[PET-OMat-S (machine-learned potential)] Nb₅Se₄ in I4/m: average volume per atom = 19.2 A^3/atom
[SevenNet-0 (machine-learned potential)] Co₂Cu₂NiAg in Amm2: average volume per atom = 12.5 A^3/atom